First-principles data

With hybrid DFT (HSE06), we obtain for RbNaHg2Br6 (R-3) a computed direct band gap of 3.244 eV.

With DFT (LDA), we obtain for a (010)-oriented surface of Cd4HgSeTe4 (Cm) (slab thickness = 4.5 Å) a computed direct band gap of 1.933 eV.

With r²SCAN+D4+SOC, we obtain for the (10-10) surface of CsIBr2 (R-3m) (11.1 Å film) a computed direct band gap of 2.037 eV.

With hybrid DFT (HSE06), we obtain for a (11-20)-oriented surface of CsNaCd2Sb2 (P-3m1) (slab thickness = 7.3 Å) a computed direct band gap of 0.552 eV.

With HSE06+D3, we obtain for a freestanding sheet of Sr2CaI6 (C2/m) (1-layer slab) a computed direct band gap of 5.302 eV.

Calculations on Al2BP2As (P3m1) with hybrid DFT (HSE06) yield a computed direct band gap of 2.067 eV and a m_h* (harmonic average over directions) of 0.293 mₑ.

With GAM, we obtain for a (100)-oriented surface of Cs2CaCl2I2 (I4/mmm) (slab thickness = 8.1 Å) a computed direct band gap of 3.226 eV.

With HISS+SOC, we obtain for a sheet of HfZr2S3Se3 (R3) (1 layer) a computed direct band gap of 2.444 eV and a m_h* (harmonic average over directions) of 0.224 mₑ.